DFT results

## O interstitial near the amorphous HfO2/amorphous In3GaZn2O8 interface, host a-In3GaZn2O8, depth from interface 2: 5.4 Å, bonded neighbors: 2 O at q = +2, 2 In and 1 Zn at q = -2
TASK results
remark: one site in one model; includes a wider rearrangement of the stack; the defect moves or rebonds away from this site; not converged with the cell's size; its depth differs with its charge; the same calculation in HSE06 missed its lab check
effective electron correlation energy, U_eff, of the defect in charge state 0: 0.69 eV
effective electron correlation energy, U_eff, of the defect in charge state -1: 0.06 eV

## interface-adjacent H interstitial in the HfO2/GaN(0001) heterostructure, 0.1 Å into GaN from interface 2, N face (000-1) of GaN against HfO2, bonded to 1 N at charge +1 and to 3 Hf at charge -1
TASK results
remark: one site in one model; includes a wider rearrangement of the stack; the H stays a proton, with its electrons on the stack's own atoms; not converged with the cell's size; the same calculation in HSE06 missed its lab check
effective electron correlation energy, U_eff, of the defect in charge state 0: -2.28 eV

## interstitial C defect in the near-interface region of a SiO2/4H-SiC(11-20) stack, 1.3 Å into the amorphous SiO2 from interface 2, bonded to 1 C + 1 H + 1 O + 1 Si at charge +2, bonded to 1 O + 2 Si at charge -2
TASK results
remark: one site in one model; includes a wider rearrangement of the stack; the defect moves or rebonds away from this site; the same calculation in HSE06 missed its lab check
effective electron correlation energy, U_eff, of the defect in charge state 0: 4.19 eV
effective electron correlation energy, U_eff, of the defect in charge state -1: -0.54 eV

## oxygen interstitial defect in amorphous In-Ga-Zn oxide of metal composition In:Ga:Zn = 2:1:2, at a site where it rests at charge 0 as a peroxide ion, with O bonded to Zn at 1.99 Å, Zn at 2.05 Å, and O bonded to Ga at 2.10 Å, In at 2.24 Å, Zn at 2.25 Å
HSE06 (relaxed in HSE06) results
remark: a learned potential made the glass; not checked against measurements, and a related check on crystals missed; one site in one model
correlation energy U: -0.88 eV

## interstitial H near the interface of Al2O3 on Ge(001), 0.2 Å into the Ge from interface 1, the upper (001) face of Ge against Al2O3, bonded to 1 O at charge +1, bonded to 1 Ge at charge -1
TASK results
remark: one site in one model; not converged with the cell's size; its depth differs with its charge; the same calculation in HSE06 missed its lab check
effective electron correlation energy, U_eff, of the defect in charge state 0: -1.40 eV

## substitutional aluminum (Al_Ga) near the interface in an amorphous Al2O3-on-InGaZnO4 stack, both layers amorphous, 2.2 Å deep in the a-InGaZnO4 layer measured from interface 1, bonded to 5 O
r²SCAN results
remark: one site in one model; includes a wider rearrangement of the stack; involves a charge at which the stack's own anions bond to each other; the same calculation in HSE06 missed its lab check
effective electron correlation energy, U_eff, of the defect in charge state +1: -0.83 eV

## S at the O site near the interface of a-HfO2 on ML WS2, 6.0 Å deep in the a-HfO2 layer measured from interface 1, bonded to 3 Hf
r2SCAN+rVV10 results
remark: one site in one model; the same calculation in HSE06 missed its lab check
effective electron correlation energy, U_eff, of the defect in charge state +1: -0.94 eV

## O interstitial near the amorphous Al2O3/amorphous In3GaZn2O8 interface, 7.3 Å into the amorphous In3GaZn2O8 layer from interface #2, charge-+2 geometry bonded to 1 In + 1 O + 1 Zn, charge--2 geometry bonded to 2 In + 2 Zn
r²SCAN results
remark: one site in one model; the same calculation in HSE06 missed its lab check
effective electron correlation energy, U_eff, of the defect in charge state 0: 0.52 eV
effective electron correlation energy, U_eff, of the defect in charge state -1: -0.14 eV